Simulation summary

LDA run on rhombohedral Zr₂GaP [R3̄m, no. 166] (remark: doubtful: it includes the strain energy of another functional's geometry) finished: enthalpy of formation = -1.01 eV/atom
AM05 run on tetragonal ScGaAl₂N₄ [P4̄2m, no. 111] finished: enthalpy of formation = -1.29 eV/atom
r²SCAN run on orthorhombic SrYZn₄ [Immm, no. 71] finished: enthalpy of formation = -0.31 eV/atom
r2SCAN+rVV10 run on rhombohedral CaFeBiHfO₆ [R3, no. 146] (remark: not the ground state) finished: enthalpy of formation = -2.52 eV/atom
LAK run on rhombohedral InSbSe₂ [R3̄m, no. 166] finished: enthalpy of formation = -0.29 eV/atom
HSE06+D3(BJ) run on monoclinic Pt₂ZrTiS₄Se₄ [C2/m, no. 12] finished: enthalpy of formation = -0.93 eV/atom
PBEsol run on Si2SeS2 [Cc] finished: enthalpy of formation = -0.30 eV/atom
GAM run on MgCd3O4 [P-43m] finished: enthalpy of formation = -1.24 eV/atom
RPA@r2SCAN run on trigonal Zr₃C₂N [P3̄m1, no. 164] finished: enthalpy of formation = -1.34 eV/atom
LDA run on trigonal MnSeF [P3m1, no. 156] (remark: doubtful: it includes the strain energy of another functional's geometry) finished: enthalpy of formation = -1.07 eV/atom
PET-OMAD-S (machine-learned potential) run on ScW5 [Cmmm] finished: enthalpy of formation = 0.07 eV/atom
PET-OMat-S (machine-learned potential) run on tetragonal NaZnAs [P4/nmm, no. 129] finished: enthalpy of formation = -0.41 eV/atom